Computed values

Crystal	Symmetry	System	Method	Remark	Result
MoRu₃ intermetallic	P6̄m2	Be interstitial defect (Beᵢ)	r²SCAN	-	binding energy of one added Be atom -1.81 eV; volume that one added Be atom takes up 9.5 Å³; change of the cell's net moment with one Be atom added 0.00 μB
VBe₈Si₇As₁₂P₄	P1	-	r²SCAN	the magnetic order is undecided	largest atomic moment 1.03 μB; magnetisation 0.02 T
Ti₂VTe₄ (titanium vanadium telluride)	C2/m	-	r²SCAN	-	net moment 0.14 μB per atom
Zn4TeSe3	Pmm2	-	r2SCAN+rVV10	-	computed least direct gap 1.50 eV
W	Im-3m	(110) surface, slab: large	r²SCAN	-	adsorption energy of O by r2SCAN -1.86 eV
Y₃Sc₂Ge₃ (yttrium scandium germanide)	P6₃/mcm	(0001) facet	r²SCAN	-	surface energy 1.22 J/m²
Sc₂Ti₃Ge₄ (scandium titanium germanide)	P2₁/c	-	r²SCAN	-	net moment 0.18 μB per atom
cubic double perovskite Ba₂CaMoO₆	-	-	HSE	-	energy of formation -2.72 eV per atom
Y₂InSn₃ intermetallic	Cmmm	-	r²SCAN	-	computed band gap 0.00 eV
CaAl2Si2-type BaCd2As2	P-3m1	La on Ba's site	the study of a defect (r2SCAN, against HSE06's band edges)	-	defect's formation energy in mid-gap, under the growth that favours it -0.03 eV
Rb₂HgO₂ (rubidium mercury oxide)	I4/mmm	-	an optimally tuned hybrid with spin-orbit coupling	-	computed band gap 4.50 eV
NpNbO4	C2/c	-	HSE06, on the structure from r2SCAN	-	electronic permittivity 5.71